Calculated properties

We ran rev-vdW-DF2 on the band of the antisymmetric C-H stretch of CH2 bonded to C and N (mixed with the symmetric C-H stretch of CH3 bonded to C; 2 modes per cell) at the reacting site after the step O-H* + O-Hf(NEtMe)3* → (O)2Hf(NEtMe)2* + HNEtMe (earlier: Hf(NEtMe)4 binds at O-H and loses NEtMe as HNEtMe) on amorphous SiO2 with 4.1 OH per nm² (1.5 nm² cell) (remark: not checked against measurements; one small patch, and a learned potential made the glass; the product may have lower forms) and found that its infrared intensity (per cell, field normal to the surface) is 2.2 km/mol.

We ran DFT (PBEsol) on the band of the Ge-H stretch of GeH bonded to Ge and two Si (one mode per cell) at the reacting site before the step GeH3* → GeH* + H2(g) (at two bonded surface atoms (Ge-GeH3 and Ge-H)) on otherwise hydrogen-terminated Si(110) surface (lateral cell size 1.3 nm²) (remark: not checked against measurements; rough, from few k-points) and found that its infrared intensity (per cell, summed over both in-plane directions) is 130 km/mol.